Al12 Ga2 Zn5 [Immm] by r2SCAN meta-GGA → number of electrons in occupied 3d states per Zn atom 9.9, normalized first moment of the occupied Zn 3d projected density of states about E_F -7.98 eV, number of electrons in occupied 4s states per Ga atom 1.2, normalized first moment of the occupied Ga 4s projected density of states about E_F -6.10 eV, number of electrons in occupied 4p states per Ga atom 2.2, normalized first moment of the occupied Ga 4p projected density of states about E_F -4.03 eV
Cu2 F8 Y1 [I422] by r2SCAN meta-GGA → number of electrons in occupied 4d states per Y atom 0.9, normalized first moment of the occupied Y 4d projected density of states about E_F -4.20 eV, number of electrons in occupied 3d states per Cu atom 9.0, normalized first moment of the occupied Cu 3d projected density of states about E_F -2.39 eV, number of electrons in occupied 2p states per F atom 5.6, normalized first moment of the occupied F 2p projected density of states about E_F -3.48 eV
CoRhGa2 [P4/mmm] by r2SCAN meta-GGA → number of electrons in occupied 4p states per Ga atom 2.2, normalized first moment of the occupied Ga 4p projected density of states about E_F -4.71 eV
Cl6 Hf1 K1 Li1 [P-31c] by r²SCAN+rVV10 → number of electrons in occupied 3p states per K atom 6.0, occupied K 3p band center relative to the valence band maximum -10.84 eV, number of electrons in occupied 5d states per Hf atom 2.4, number of electrons in occupied 3p states per Cl atom 5.5, occupied Cl 3p band center relative to the valence band maximum -1.16 eV
Ge4 Li4 Nd3 [Immm] by r2SCAN meta-GGA → number of electrons in occupied 5d states per Nd atom 2.2, normalized first moment of the occupied Nd 5d projected density of states about E_F -1.71 eV, number of electrons in occupied 4s states per Ge atom 1.4, normalized first moment of the occupied Ge 4s projected density of states about E_F -7.78 eV, number of electrons in occupied 4p states per Ge atom 3.3, normalized first moment of the occupied Ge 4p projected density of states about E_F -1.56 eV
Mo1 Nb1 S4 [Pm] by r²SCAN+rVV10 → number of electrons in occupied 4d states per Nb atom 4.0, number of electrons in occupied 4d states per Mo atom 5.1, occupied Mo 4d band center relative to the valence band maximum -2.87 eV, number of electrons in occupied 3p states per S atom 4.3, occupied S 3p band center relative to the valence band maximum -3.03 eV
In1 Y6 Zn2 [Immm] by r2SCAN meta-GGA → number of electrons in occupied 5p states per In atom 2.8, normalized first moment of the occupied In 5p projected density of states about E_F -1.67 eV
In1 Pt1 Zr2 [P4/mmm] by r2SCAN meta-GGA → number of electrons in occupied 4d states per Zr atom 3.1, normalized first moment of the occupied Zr 4d projected density of states about E_F -2.00 eV, number of electrons in occupied 5d states per Pt atom 8.9, normalized first moment of the occupied Pt 5d projected density of states about E_F -3.84 eV, number of electrons in occupied 5s states per In atom 1.1, normalized first moment of the occupied In 5s projected density of states about E_F -5.99 eV
O1 S2 Y2 [P2_1/c] by r2SCAN meta-GGA → number of electrons in occupied 4d states per Y atom 1.5, occupied Y 4d band center relative to the valence band maximum -3.12 eV, number of electrons in occupied 2p states per O atom 4.9, occupied O 2p band center relative to the valence band maximum -3.10 eV, number of electrons in occupied 3p states per S atom 4.8, occupied S 3p band center relative to the valence band maximum -1.74 eV
Sc2MgZn5 [Amm2] by r2SCAN meta-GGA → number of electrons in occupied 3d states per Sc atom 2.4, normalized first moment of the occupied Sc 3d projected density of states about E_F -1.53 eV, number of electrons in occupied 3d states per Zn atom 10, normalized first moment of the occupied Zn 3d projected density of states about E_F -7.40 eV
As2 Cr1 O8 Sr1 [C2/m] by r²SCAN+U → number of electrons in occupied 3d states per Cr atom 3.9, occupied Cr 3d band center relative to the valence band maximum -3.01 eV, number of electrons in occupied 4s states per As atom 0.5, occupied As 4s band center relative to the valence band maximum -8.70 eV, number of electrons in occupied 4p states per As atom 1.2, occupied As 4p band center relative to the valence band maximum -4.87 eV
SnSb [I4mm] by r²SCAN+rVV10 → number of electrons in occupied 5s states per Sn atom 1.6, normalized first moment of the occupied Sn 5s projected density of states about E_F -7.03 eV, number of electrons in occupied 5p states per Sn atom 2.4, normalized first moment of the occupied Sn 5p projected density of states about E_F -3.42 eV, number of electrons in occupied 5s states per Sb atom 1.6, normalized first moment of the occupied Sb 5s projected density of states about E_F -9.26 eV
La7 Pd1 Rh4 [Cm] by r2SCAN meta-GGA → number of electrons in occupied 4d states per Pd atom 9.2, normalized first moment of the occupied Pd 4d projected density of states about E_F -3.77 eV
ordered ZrAs0.2P0.8 [Immm] by r2SCAN meta-GGA → number of electrons in occupied 4d states per Zr atom 3.1, normalized first moment of the occupied Zr 4d projected density of states about E_F -3.55 eV, number of electrons in occupied 4s states per As atom 1.5, normalized first moment of the occupied As 4s projected density of states about E_F -12.01 eV, number of electrons in occupied 4p states per As atom 3.8, normalized first moment of the occupied As 4p projected density of states about E_F -4.01 eV
Ag2 Te3 Ti1 [C2/m] by r²SCAN+rVV10 → number of electrons in occupied 4d states per Ag atom 9.8, occupied Ag 4d band center relative to the valence band maximum -4.80 eV, number of electrons in occupied 3d states per Ti atom 2.8, occupied Ti 3d band center relative to the valence band maximum -2.21 eV, number of electrons in occupied 5s states per Te atom 1.8, occupied Te 5s band center relative to the valence band maximum -11.52 eV
B4 Mn3 Mo1 V2 [Amm2] by r2SCAN meta-GGA → number of electrons in occupied 3d states per V atom 3.9, normalized first moment of the occupied V 3d projected density of states about E_F -2.49 eV, number of electrons in occupied 4d states per Mo atom 5.3, normalized first moment of the occupied Mo 4d projected density of states about E_F -3.39 eV, number of electrons in occupied 3d states per Mn atom 5.7, normalized first moment of the occupied Mn 3d projected density of states about E_F -2.45 eV
Ag1 Br5 K2 Mn1 [Cmc2_1] by r²SCAN+U+rVV10 → number of electrons in occupied 4p states per Br atom 5.6, occupied Br 4p band center relative to the valence band maximum -1.79 eV
Cu1 Pt1 Ru1 Ta1 [F-43m] by r2SCAN meta-GGA → number of electrons in occupied 5d states per Ta atom 3.8, normalized first moment of the occupied Ta 5d projected density of states about E_F -3.80 eV, number of electrons in occupied 4d states per Ru atom 7.5, normalized first moment of the occupied Ru 4d projected density of states about E_F -2.77 eV, number of electrons in occupied 5d states per Pt atom 8.8, normalized first moment of the occupied Pt 5d projected density of states about E_F -4.76 eV
Ba3 Cu1 O9 Sb2 [C2/m] by r²SCAN+U → number of electrons in occupied 5p states per Sb atom 1.1, occupied Sb 5p band center relative to the valence band maximum -4.76 eV, number of electrons in occupied 2p states per O atom 5.2, occupied O 2p band center relative to the valence band maximum -2.07 eV
CrMnFeGe [Imm2] by r2SCAN meta-GGA → number of electrons in occupied 4s states per Ge atom 1.4, normalized first moment of the occupied Ge 4s projected density of states about E_F -9.87 eV, number of electrons in occupied 4p states per Ge atom 3.4, normalized first moment of the occupied Ge 4p projected density of states about E_F -4.18 eV
Rh1 Se2 Te1 Y4 [P2/m] by r²SCAN+rVV10 → number of electrons in occupied 4d states per Y atom 2.0, normalized first moment of the occupied Y 4d projected density of states about E_F -2.99 eV, number of electrons in occupied 4d states per Rh atom 8.4, normalized first moment of the occupied Rh 4d projected density of states about E_F -2.46 eV, number of electrons in occupied 5s states per Te atom 1.6, normalized first moment of the occupied Te 5s projected density of states about E_F -12.66 eV
Co3 Ga2 Ti2 [R-3m] by r2SCAN meta-GGA → number of electrons in occupied 3d states per Ti atom 2.9, normalized first moment of the occupied Ti 3d projected density of states about E_F -2.35 eV, number of electrons in occupied 3d states per Co atom 7.9, normalized first moment of the occupied Co 3d projected density of states about E_F -2.05 eV, number of electrons in occupied 4s states per Ga atom 1.1, normalized first moment of the occupied Ga 4s projected density of states about E_F -7.18 eV
La2YRu [Cmcm] by r2SCAN meta-GGA → number of electrons in occupied 5d states per La atom 2.3, normalized first moment of the occupied La 5d projected density of states about E_F -1.64 eV, number of electrons in occupied 4f states per La atom 0.2, normalized first moment of the occupied La 4f projected density of states about E_F -1.44 eV, number of electrons in occupied 4d states per Y atom 1.8, normalized first moment of the occupied Y 4d projected density of states about E_F -1.51 eV
Bi1 La2 Pt4 Sn3 [P-4m2] by r2SCAN meta-GGA → number of electrons in occupied 5d states per La atom 2.0, normalized first moment of the occupied La 5d projected density of states about E_F -2.42 eV, number of electrons in occupied 4f states per La atom 0.2, normalized first moment of the occupied La 4f projected density of states about E_F -1.83 eV, number of electrons in occupied 5d states per Pt atom 9.0, normalized first moment of the occupied Pt 5d projected density of states about E_F -3.46 eV
K4AsBr [I41/amd] by r²SCAN+rVV10 → number of electrons in occupied 4p states per Br atom 5.8, occupied Br 4p band center relative to the valence band maximum -4.68 eV
Ag3 La4 Si1 [P4/mmm] by r2SCAN meta-GGA → number of electrons in occupied 3p states per Si atom 2.8, normalized first moment of the occupied Si 3p projected density of states about E_F -1.66 eV
ZrNbGeC [P-3m1] by r2SCAN meta-GGA → number of electrons in occupied 4p states per Ge atom 2.8, normalized first moment of the occupied Ge 4p projected density of states about E_F -2.86 eV, number of electrons in occupied 2p states per C atom 3.2, normalized first moment of the occupied C 2p projected density of states about E_F -3.86 eV
B1 C1 Fe6 [Pmc2_1] by r2SCAN meta-GGA → number of electrons in occupied 3d states per Fe atom 6.7, normalized first moment of the occupied Fe 3d projected density of states about E_F -2.85 eV, number of electrons in occupied 2p states per B atom 2.9, normalized first moment of the occupied B 2p projected density of states about E_F -4.58 eV, number of electrons in occupied 2p states per C atom 3.6, normalized first moment of the occupied C 2p projected density of states about E_F -5.66 eV
Br1 F2 I1 Sr2 [P4mm] by r²SCAN+rVV10 → number of electrons in occupied 5p states per I atom 5.7, occupied I 5p band center relative to the valence band maximum -0.87 eV, number of electrons in occupied 4p states per Br atom 5.7, occupied Br 4p band center relative to the valence band maximum -1.44 eV, number of electrons in occupied 2p states per F atom 5.8, occupied F 2p band center relative to the valence band maximum -3.98 eV
Co4 Ga5 Ru1 [P4/mmm] by r2SCAN meta-GGA → number of electrons in occupied 4p states per Ga atom 2.3, normalized first moment of the occupied Ga 4p projected density of states about E_F -4.61 eV
C14H32N2O8P2 [P-1] by r²SCAN+rVV10 → number of electrons in occupied 2p states per C atom 2.6, occupied C 2p band center relative to the valence band maximum -5.41 eV, number of electrons in occupied 1s states per H atom 0.7, occupied H 1s band center relative to the valence band maximum -5.38 eV, number of electrons in occupied 3p states per P atom 3.3, occupied P 3p band center relative to the valence band maximum -2.63 eV
Ba1 Ge3 Pd1 [I4mm] by r2SCAN meta-GGA → number of electrons in occupied 5p states per Ba atom 5.9, normalized first moment of the occupied Ba 5p projected density of states about E_F -13.46 eV, number of electrons in occupied 4d states per Pd atom 9.3, normalized first moment of the occupied Pd 4d projected density of states about E_F -3.56 eV, number of electrons in occupied 4s states per Ge atom 1.6, normalized first moment of the occupied Ge 4s projected density of states about E_F -8.19 eV